DFT results

According to DD-RSH-CAM, a Sn substitutional on Se in arsenic triselenide (C2/m) (Wyckoff position 4i, 3-fold coordinated by As, average bond length 2.64 Å) (remark: a charge may not be stable; this method missed its lab check) has a trap level E_t − E_v (0/2-) of 0.65 eV and a trap depth E_c − E_t (0/2-) of 0.29 eV.
According to r2SCAN+rVV10 + SOC, a freestanding 2H-phase WTe₂ monolayer with two neighboring Te vacancies in the same Te plane (remark: such values missed their lab check) has a trap level E_t − E_v (-/2-) of 0.97 eV, a trap depth E_c − E_t (-/2-) of -0.12 eV and an absolute (-1/-2) transition level (vacuum level = 0) of -3.62 eV.
According to ωB97M-V//ωB97X-D3(BJ), the gas-phase fragmentation of SbO⁺ to O⁺ and neutral Sb (remark: not checked against measurements) has a 0 K dissociation energy of 9.76 eV.
At the RPBE//rev-vdW-DF2 level, CO-precovered Rh(111) (9.9 CO per nm²) with adsorbed CH₃CH₂OH (supercell area of 1.01 nm²) (remark: the same calculation in rev-vdW-DF2 missed its lab check on clean surfaces) shows a binding energy to the surface (negative if bound) of 0.54 eV and an adsorption energy difference from the bare surface (positive if weaker) of 0.49 eV.
At the r2SCAN meta-GGA level, silica (P3₁21) (α-quartz structure, uniaxial strain perpendicular to the (10-10) plane, in-plane lattice parameters fixed) shows a true axial stress σ_t under 1.2% tensile strain of 0.93 GPa, a true axial stress σ_t under 3% tensile strain of 2.39 GPa, a true axial stress σ_t under 6% tensile strain of 5.31 GPa, a true axial stress σ_t under 7.5% tensile strain of 7.48 GPa, a true axial stress σ_t under 9% tensile strain of 10.1 GPa and a true axial stress σ_t under 12% tensile strain of 15.8 GPa.
According to r2SCAN+rVV10, a single Mo adatom on Mo(110) with Ru in a quarter of its top layer (remark: not checked against measurements; the added element's arrangement is assumed) has an E_a for hopping along the fast-diffusion direction of 0.918 eV.
According to r2SCAN meta-GGA, an O atom (bonded to 2 In and 1 Ga; 2.53 Å from the defect) at an O vacancy (charge +2; the missing O was bonded to 2 In and 2 Zn; nearest metals In at 2.4 Å, Zn at 2.4 Å, Zn at 2.5 Å, In at 2.7 Å and Ga at 3.4 Å) in low-density amorphous InGaZnO₄ (5.24 g/cm³) (remark: such values missed their lab check; a learned potential made the glass) has a C_Q(¹⁷O) of 4.33 MHz and an asymmetry η_Q of the quadrupole coupling tensor of 0.51.
According to ωB97X-D3(BJ), gaseous WO2Br2⁻ (doublet, anion of: dibromodioxotungsten) has a zero-point vibrational energy (ZPVE) of 0.204 eV, a harmonic frequency of the softest vibrational mode of 82 cm⁻¹ and a highest harmonic frequency ω_max of 1018 cm⁻¹.
According to rev-vdW-DF2//r2SCAN+rVV10, the reaction Hf(OtBu)4 → Hf(OtBu)3* + OtBu* (Hf(OtBu)4 = tetrakis(tert-butoxo)hafnium) on clean Cu(111) surface (surface cell area 1.48 nm²) (remark: r2SCAN+rVV10 missed its lab check on barriers; crowded by its periodic images) has an E_a from the adsorbed state of 0.52 eV and a transition-state energy referenced to the reactants at infinite separation of -0.35 eV.
According to transition-state theory on HSE06-D3(BJ)//r2SCAN+rVV10 with a ωB97M-V cluster correction, the etch step (*N)2(*NH)SiF + HF(g) → (*N)2SiF2···*NH2 (HF adding across the Si-N back bond (to *NH); biaxially strained by -4%) on β-Si₃N₄(0001) with NH₂ and NH coverages of 6.0 and 6.0 nm⁻² (cell area 1.38 nm²) (remark: r2SCAN+rVV10 missed its lab check on barriers; a lower path may exist) has a log10 of the forward rate per vacant site (s⁻¹) from the gas at a reactant partial pressure of 1 Torr and 25 °C of -15.9, a log10 of the forward rate per vacant site (s⁻¹) from the gas at a reactant partial pressure of 1 Torr and 250 °C of -8.1, a log10 of the forward rate per vacant site (s⁻¹) from the gas at a reactant partial pressure of 1 Torr and 600 °C of -4.0, a log₁₀ of the surface reaction rate constant k (s⁻¹) from the adsorbed state at 25 °C of -13.1, a log₁₀ of the surface reaction rate constant k (s⁻¹) from the adsorbed state at 250 °C of -2.4 and a log₁₀ of the surface reaction rate constant k (s⁻¹) from the adsorbed state at 600 °C of 3.2.
At the r2SCAN+rVV10 level, a free-standing (101) slab of tetragonal (P42/nmc) ZrO₂ with 3 cation layers (orientation given for a 3.6 × 3.6 × 5.2 Å bulk cell, each surface carrying 4 adsorbed H₂O per 45 Å²) (remark: not checked against measurements) shows an average metal–OH bond length of surface μ_3-OH of 2.37 angstrom, an average Bader charge of surface OH bonded to 3 cations of -0.72 e, a mean surface M–(μ_1-H₂O) distance of 2.44 angstrom and an average Bader charge per surface H₂O with 1 cation neighbor of -0.02 e.
At the ωB97X-D3(BJ) level, the gas-phase abstraction Cu(iPr-amd) + OH → Cu(CH3CH(CH3)NC(CH2)NCH(CH3)CH3) + H2O (iPr-amd: N,N'-diisopropylacetamidinate) shows a ΔS‡ (298 K, 1 bar, doublet path, vs. separated reactants) of -168.6 J/(mol K) and a ZPE contribution to ΔH‡ relative to the separated reactants on the doublet surface of -1.1 kJ/mol.
At the optB88-vdW//rev-vdW-DF2 level, a layer of I adatoms on the Ni-terminated (100) face of delta-phase Ni₂Si (axes b < a < c) (supercell area of 1.05 nm²) (remark: not checked against measurements) shows a mean reaction energy per adsorbate for forming the adlayer from I2(g), at 1.0 nm⁻² of -1.96 eV, a mean reaction energy per adsorbate for forming the adlayer from I2(g), at 1.9 nm⁻² of -1.95 eV, a mean reaction energy per adsorbate for forming the adlayer from I2(g), at 2.9 nm⁻² of -1.81 eV, a mean reaction energy per adsorbate for forming the adlayer from I2(g), at 3.8 nm⁻² of -1.71 eV, a mean reaction energy per adsorbate for forming the adlayer from I2(g), at 4.8 nm⁻² of -1.64 eV and a mean reaction energy per adsorbate for forming the adlayer from I2(g), at 5.7 nm⁻² of -1.54 eV.
At the RPBE//rev-vdW-DF2 level, the conversion of adsorbed Ti(N(CH₃)₂)2Cl₂ and AlI₂ species into adsorbed Ti(N(CH₃)₂)2Cl and AlClI₂ species on Al₃Ti(110) with Al termination (remark: this method puts whole depositions too far uphill) shows a ΔE_r (each adsorbed species calculated separately) of -0.17 eV.
According to ωB97M-V//ωB97X-D3(BJ), anion dissociation (TeO₃⁻ → TeO₂ + O⁻, gas phase) (remark: not checked against measurements) has a 0 K dissociation energy of 4.16 eV.
At the r2SCAN on HSE06 geometries level, a Cu substitutional on Zn complexed with a Zn vacancy defect in wurtzite zinc oxide (charge -2, spin 1/2, about Cs symmetry, nucleus: Zn with 4 O at 1.88 to 2.01 Å, 3.16 Å from the atom with the most spin, mean of 2 alike) shows a zinc-67 nuclear quadrupole coupling constant (NQCC) of -15.7 MHz and a spin-up minus spin-down electron count in the atom's Voronoi cell of 0.004 electrons.